DFT results

Q: What does r2SCAN give for an In atom (bonded to 5 O; to 6 O without the defect; 3.18 Å from the defect) at an O vacancy holding two H (charge +2; as one H on metal and a hydroxyl; the missing O was bonded to 3 In and 1 Zn; nearest metals Zn at 1.8 Å, In at 2.2 Å, In at 2.3 Å, In at 2.8 Å and In at 3.0 Å) in amorphous oxide of In and Zn in the atomic ratio 1:1 (remark: such values missed their lab check, which had only other elements; a learned potential made the glass)?
A: The quadrupole coupling C_Q of ¹¹⁵In is 173 MHz and the field-gradient asymmetry η is 0.83.

Task: estimate the r2SCAN result for an O atom (bonded to 2 In and 2 Zn; 3.36 Å from the defect) at an O vacancy with one H 3.7 Å away (charge -1; as H on metal; the missing O was bonded to 1 In and 2 Zn; the metals nearest to the vacant site are In at 1.7 Å, Zn at 1.8 Å, Zn at 1.9 Å, Zn at 2.5 Å and Zn at 3.2 Å) in a-InGaZnO4 (low density, 5.24 g/cc) (remark: not checked against measurements; a learned potential made the glass; metals trap two of the electrons, and in HSE06 such forms are almost never as stable as charge +1; without the cell's charged background, about 0.2 eV higher per unit of positive charge; with the core hole its sign may differ).
Answer: initial-state O 1s binding-energy shift (relative to its element's mean in the defect-free film) -0.28 eV and initial-state O 1s binding-energy shift (relative to the same atom without the defect) -0.24 eV

Task: estimate the PBEsol on r2SCAN geometries result for beryllium diffusing by the vacancy mechanism in molybdenum monocarbide (MoC) [P-6m2, hexagonal] (occupying the C lattice site, associated with a missing C atom) (remark: the same calculation in r2SCAN missed its lab check).
Answer: activation energy of diffusion at a fixed vacancy concentration 1.92 eV

Task: estimate the PBEsol result for the band of the torsion of OH bonded to Si (one mode per cell) at the reacting site after the step O-HfCl3* + MeNH2 → O-HfCl2(NHMe)* + HCl (earlier: HfCl4 binds at O-H and loses Cl as HCl) on Q³ α-cristobalite SiO2(101) surface (4.9 SiOH nm⁻²) (simulation cell of 1.6 nm²) (remark: not checked against measurements; another conformer than in r2SCAN+rVV10; the product may have lower forms).
Answer: infrared intensity (per cell, field normal to the surface) 1.0 km/mol

Q: What does HSE06 ΔSCF on r2SCAN+rVV10 geometries give for a B atom (in BF2; bonded to 2 F, and to Ge of the surface) of reacted BF3 (split into BF2 (on Ge) and F (on Si)) on bare Si0.5Ge0.5(100) in the p(2×2) buckled-dimer reconstruction (adsorbed at an areal density of 0.82/nm²) (remark: not checked against measurements; one random arrangement of the alloy; other products may be lower; less sure, as electrons probably drifted into a level that the hole pulls down)?
A: The core-level B 1s binding-energy shift (relative to B bonded to 3 F in gaseous BF3) is -5.31 eV.

Q: What does r2SCAN give for an O atom (bonded to 1 Ga and 3 Zn; 3.87 Å from the defect) at an O vacancy with one H 2.8 Å away (charge -1; as H on metal; the missing O was bonded to 1 Ga and 2 Zn; the metals nearest to the vacant site are Zn at 1.5 Å, Ga at 1.6 Å, Zn at 1.9 Å, Zn at 3.2 Å and Zn at 3.5 Å) in amorphous oxide of Ga and Zn in the atomic ratio 1:5 (remark: not checked against measurements; a learned potential made the glass; metals trap two of the electrons, and in HSE06 such forms are almost never as stable as charge +1; without the cell's charged background, about 0.2 eV higher per unit of positive charge; with the core hole its sign may differ)?
A: The initial-state O 1s binding-energy shift (relative to its element's mean in the defect-free film) is 0.38 eV and the initial-state O 1s binding-energy shift (relative to the same atom without the defect) is -0.06 eV.

Q: What does RPBE give for hafnium diboride (HfB2) [P6/mmm, hexagonal] (AlB2-type phase, stretched in the [2-1-10] direction under uniaxial stress conditions) (remark: past the first instability in r2SCAN)?
A: The true tensile stress (at 27.5% tensile strain) is 57.2 GPa, the true tensile stress (at 30% tensile strain) is 56.4 GPa and the true tensile stress (at 32.5% tensile strain) is 54.9 GPa.

Q: What does harmonic transition-state theory on r2SCAN+rVV10//rev-vdW-DF2 give for the reaction NiCl2* → NiCl* + Cl* on Ni-terminated δ-Ni2Si(100) (axes b < a < c) precovered with 5.7 Cl per nm² (A = 1.05 nm²) (remark: the same calculation in rev-vdW-DF2 missed its lab check on clean surfaces' barriers; an adsorbed state may be short-lived; it may split as it lands; the saddle has no imaginary mode on a rigid slab)?
A: The log10 of the forward rate constant in s⁻¹ (200 °C) is 4.4, the log10 of the forward rate constant in s⁻¹ (300 °C) is 5.9 and the log10 of the forward rate constant in s⁻¹ (400 °C) is 6.8.

Q: What does TASK on r2SCAN geometries give for heavily Cd-doped GaAlAs2 (P-4m2) with 6.25% substitution on the Ga sublattice (6.8×10²⁰ cm⁻³) (ordered alloy phase, periodic dopants in the neutral charge state, undoped r2SCAN lattice vectors, spin-orbit effects omitted) (remark: the same calculation in HSE06 missed its lab check)?
A: The optical effective mass (undoped host with as many holes in rigid bands) is 0.479 m_e and the unscreened plasma energy (undoped host with as many holes in rigid bands) is 1.40 eV.

Q: What does HSE06 give for chromium at the titanium position in anatase (titania) (charge +2, spin 1, about Cs symmetry, nucleus: O with 1 Cr at 1.87 Å and 2 Ti at 2.00 to 2.01 Å, 1.87 Å from the atom with the most spin, mean of 2 alike) (remark: a lower, rearranged state exists; the ground state is unsure)?
A: The principal ¹⁷O hyperfine value (smallest in size) is -2.84 MHz, the principal ¹⁷O hyperfine value (middle in size) is 2.91 MHz, the principal ¹⁷O hyperfine value (largest in size) is -15.6 MHz and the core-polarization part of the isotropic ¹⁷O hyperfine coupling is 4.84 MHz.

Q: What does r2SCAN+rVV10 on r2SCAN geometries give for the recoil ejection of F from the surface of AlN(0001), with NH2 on three in four of the top Al atoms and NH3 on the rest, then modified (NH2 replaced by F: 1.0 per nm²) (F bonded to 1 surface Al atom and 0.80 Å lower than the highest atom, initial velocity along the outward normal, 1.00 nm² supercell, T = 0 K) (remark: not checked against measurements)?
A: The frozen-atom removal energy (to take neutral F far away with every atom frozen) is 7.46 eV.

Q: What does HSE06 on r2SCAN geometries give for 3C-SiC (F-43m) with Pb on 3.12% of the Si sites (1.5×10²¹ cm⁻³) (periodic array of neutral dopants, at the undoped r2SCAN lattice, no spin-orbit coupling) (remark: not checked against measurements)?
A: The number of free carriers per dopant in the host's bands is 0.00, the calculated band gap of the undoped host is 2.223 eV and the calculated gap between the doped cell's filled and empty bands (at the sampled k-points) is 2.223 eV.

Task: estimate the PBEsol result for the band of the bend of SiH bonded to three Si (2 modes per cell) at the reacting site before the step Si-H* + HfCl4 → Si-Cl* + HfHCl3 on H–Si(100)(2×1) with one Si–H bond per dimer atom (simulation cell of 1.2 nm²) (remark: not checked against measurements).
Answer: infrared intensity (per cell, field normal to the surface) 0.1 km/mol

Task: estimate the r2SCAN result for defect complex V_Al + 3 H near the heterointerface of an amorphous Al2O3 film on amorphous InGaZnO4 (1.8 Å from interface 1 on the amorphous Al2O3 side) (remark: one site in one model; not checked against measurements).
Answer: binding energy (positive if bound) relative to 3 free H atoms (charge 0 before and after) 15.38 eV and binding energy (positive if bound) relative to 3 free H atoms (Fermi level at the VBM of amorphous InGaZnO4) 15.38 eV

Q: What does harmonic transition-state theory on RPBE//rev-vdW-DF2 give for the loss of C2H5* from Zn(C2H5)* to leave Zn* on the Pt(111) facet (remark: no saddle, as the path falls straight to the products)?
A: The log10 of the forward rate constant in s⁻¹ (200 °C) is 4.8, the log10 of the forward rate constant in s⁻¹ (300 °C) is 5.8, the log10 of the forward rate constant in s⁻¹ (400 °C) is 6.6 and the log10 of the backward rate constant in s⁻¹ (300 °C, per site at unit coverages) is 7.6.

Q: What does r2SCAN-D4/SMD//B3LYP-D4 give for the aqueous cleavage of the Si-N bond of Si(CH2SiH3)(OH)2-NHSiH3 (a cluster model of SiCN) by H2PO4⁻ (3 further explicit waters, etchant at 1 mol/L, associative path) (remark: this method missed its lab check; ωB97M-V's Si-N barriers are far below those from measured etch rates)?
A: The Gibbs energy barrier at 25 °C (largest rise from the reactants or any minimum reached first) is 54.3 kJ/mol and the log10 of the Eyring rate per bond in s⁻¹ (25 °C, 1 mol/L of etchant) is 3.3.

Q: What does r2SCAN give for an Co atom inserted into amorphous La2Hf2O7 (net charge 0, mean of per-cell minimum-energy sites) (remark: not checked against measurements; a learned potential made the glass; the glass settled further in some cells)?
A: The solution energy (against bulk Co) is 2.26 eV and the solution energy (against a free Co atom) is -2.36 eV.

Q: What does RPBE give for an As_2O≡Ga• centre near the interface of Al2O3 on cation-terminated In0.5Ga0.5As(001) (0.5 Å into the In0.5Ga0.5As from interface 2, the lower cation-terminated (001) face of In0.5Ga0.5As against Al2O3, total charge 0, reaction: among the atoms of Ga-H + H′2, a step that breaks In-H and H-H and forms Ga-H, In-O and H-H) (remark: one path at one site in one model; not checked against measurements)?
A: The energy of the final state relative to the neutral passivated site alone and H2 in the gas is 0.51 eV.

Task: estimate the r2SCAN+rVV10 result for the band of the C-H stretch of CH bonded to two C and Ir (the higher in wavenumber of 2 such; 4 modes per cell) at the reacting site after the step RuCp2 → Ru(C5H5)* + C5H5* on Ir(111) covered by a quarter monolayer of fcc-hollow O in a (2×2) structure (simulation cell of 1.0 nm²) (remark: the product may have lower forms).
Answer: mean length of the stretching bonds 1.083 Å and Cartesian force constant between the bond's two atoms (along the bond) 33.2 eV/Å²

Task: estimate the DD-RSH-CAM result for molybdenum at the aluminum position in cubic aluminium arsenide (remark: less sure for a partly filled d or f shell).
Answer: transition level above valence band (+1/0) 1.15 eV and transition level below conduction band (+1/0) 1.08 eV

Q: What does PBEsol (partly with r2SCAN force constants) + T-matrix and Boltzmann transport give for aluminum at an interstitial site in cubic indium(III) arsenide [F-43m, cubic] (q = +3, n_def = 1 × 10²⁰ cm⁻³, no scattering by free carriers) (remark: the same calculation in r2SCAN missed its lab check on dopants that give free carriers; the defect's scattering is probably a little low; the host's gap nearly or wholly closes in this functional)?
A: The mean phonon-defect scattering rate from the force-constant change alone (0.5 THz) is 0.054 ns⁻¹, the mean phonon-defect scattering rate from the force-constant change alone (1 THz) is 10 ns⁻¹, the mean phonon-defect scattering rate from the force-constant change alone (1.5 THz) is 79 ns⁻¹ and the mean phonon-defect scattering rate from the force-constant change alone (2 THz) is 63 ns⁻¹.

Task: estimate the r2SCAN result for Zn on Si's site near the interface of pseudomorphic Si0.75Ge0.25 on Si(001) (2.0 Å into the Si0.75Ge0.25 from interface 1, site bonded to 4 Si) (remark: one site in one model; shallow levels aren't counted).
Answer: stable charge with the Fermi level at the VBM of Si0.75Ge0.25 -1 e and stable charge with the Fermi level at the CBM of Si0.75Ge0.25 -2 e

Q: What does r2SCAN with half a core hole give for an O atom (of a hydroxyl; neighbours Ga at 1.89 Å (which has 4 O), Ga at 1.97 Å (5 O); H at 0.984 Å; 0.98 Å from the defect) at interstitial H (charge +1; as a hydroxyl; nearest metals Ga at 2.3 Å, Ga at 2.4 Å, In at 2.8 Å, Ga at 2.9 Å and In at 3.0 Å) in amorphous In-Ga-Zn oxide (In:Ga:Zn = 1:2:1) (1 eV broadening, energy scale calibrated to ZnO's measured peak) (remark: such values missed their lab check; a learned potential made the glass; includes a lasting rearrangement of the glass)?
A: The onset of the O K-edge absorption (where the cross-section reaches 0.25 Mb) is 534.52 eV, the centroid of the O K-edge absorption (over 528 to 548 eV) is 540.19 eV, the peak energy of the O K-edge absorption (1st of 2 peaks) is 538.9 eV and the peak energy of the O K-edge absorption (2nd of 2 peaks) is 542.1 eV.

Task: estimate the LAK on r2SCAN geometries result for an O atom (bonded to 1 Ga and 3 Zn at 1.91 to 2.02 Å) in amorphous oxide of Ga and Zn in the atomic ratio 1:1 (pristine, quenched model 8) (remark: such values missed their lab check; a learned potential made the glass).
Answer: quadrupole coupling C_Q of ¹⁷O -2.34 MHz

Task: estimate the r2SCAN result for Rh on Hf's site in HfZrO4 [Pc] (net spin 1 μB at charge 0 and 0 μB at charge -1) (remark: the host also self-traps holes; such energies were too low in their lab check).
Answer: vertical emission energy if radiative (hole capture at charge -1) 0.61 eV and vertical photoionization energy (hole release from charge 0) 2.25 eV

Task: estimate the optB88-vdW//rev-vdW-DF2 result for the reaction SiHI3* → SiI3* + H* on Si-terminated HfSi(210) (axes b < c < a) (remark: the same calculation in rev-vdW-DF2 missed its lab check; an adsorbate has partly split; it probably has a faster way to split; only an estimate, as no saddle converged; further bonds break past the saddle).
Answer: activation barrier from the adsorbed reactant 0.97 eV

Task: estimate the HSE06 ΔSCF on r2SCAN geometries result for an In atom (with a share of the trapped electrons; neighbours O at 2.14, 2.18, 2.21 and 2.33 Å; nearest metal In at 2.94 Å; 1.91 Å from the defect) at an O vacancy (charge 0; the missing O was bonded to 2 In and 1 Zn; nearest metals In at 1.5 Å, In at 1.9 Å, Zn at 2.1 Å, Zn at 3.6 Å and In at 3.6 Å) in amorphous In-Zn oxide (In:Zn = 2:1) (remark: not checked against measurements; a learned potential made the glass; includes a lasting rearrangement of the glass).
Answer: core-level In 3d binding-energy shift (relative to its element's mean in the defect-free film) -0.51 eV

Q: What does HSE06 give for F_i in a-In-Ga-Zn-O (In:Ga:Zn = 3:1:1) (mean over 5 sites with 2 In around the defect's anion) (remark: a learned potential made the glass; not checked against measurements; a lower hop is often missed; one hop doesn't show how mobile it is)?
A: The lowest single-hop barrier (charge -1, F moves to another place) is 0.84 eV.

Q: What does transition-state theory on rev-vdW-DF2//r2SCAN+rVV10 give for the ligand transfer F* + SiCl3(CH3) → Cl* + SiFCl2(CH3), which hands Cl to a top In atom (originally bonded to 3 O and 3 F) on fluorinated (111) facet of bixbyite In2O3 carrying 3.4 F per square nanometre (cell area 1.78 nm²) (remark: r2SCAN+rVV10 missed its lab check on barriers)?
A: The log10 of the rate of crossing the barrier in s⁻¹ (from the gas at 1 Torr, per free site, 150 °C) is -6.6, the log10 of the rate of crossing the barrier in s⁻¹ (from the gas at 1 Torr, per free site, 250 °C) is -5.3 and the log10 of the rate of crossing the barrier in s⁻¹ (from the gas at 1 Torr, per free site, 350 °C) is -4.4.

Task: estimate the r2SCAN ΔSCF on r2SCAN+rVV10 geometries result for a surface Si atom (bonded to 3 Co and 2 Si, and to In of the adsorbate; level with the adsorbate-free surface's top heavy atom; one of 2 alike) beside reacted InMe3 (split into CH3In (on Co and Si), CH3 (on Co and Si) and CH3 (on Si)) on bare CoSi2(111), ending in a Si-Co-Si trilayer (coverage 0.91 per nm²) (remark: its lab check passed, but had no case like this; other products may be lower).
Answer: core-level Si 2p3/2 binding energy (from the Fermi level, calibrated to one measured line) 98.80 eV, core-level Si 2p3/2 binding-energy shift (relative to the substrate's own line) -0.59 eV, initial-state part of the Si 2p3/2 shift (relative to the substrate's own line) -0.37 eV and final-state (screening) part of the Si 2p3/2 shift (relative to the substrate's own line) -0.22 eV

Task: estimate the HISS result for interstitial F near the interface of SiO2 on Si(001) (model 2) (1.3 Å into the Si from interface 1, bonded to 2 Si at charge +1, bonded to 1 Si at charge -1) (remark: one site in one model; includes a wider rearrangement of the stack; its rebonding leaves an atom further out short of a bond; the defect moves or rebonds away from this site; its depth differs with its charge; the same calculation in HSE06 missed its lab check).
Answer: transition level above valence band of Si (+1/-1) 0.80 eV

Q: What does PBEsol on r2SCAN geometries give for Re impurity in titanium monocarbide (TiC) [Fm-3m, cubic] (element-rich limits at μ_i = μ_i(pure element) or where a vacancy formation energy reaches zero, other compounds neglected) (remark: not checked against measurements)?
A: The equilibrium activation energy of diffusion as an interstitial, from its most stable site (Ti-rich) is 9.78 eV and the equilibrium activation energy of diffusion as an interstitial, from its most stable site (C-rich) is 10.45 eV.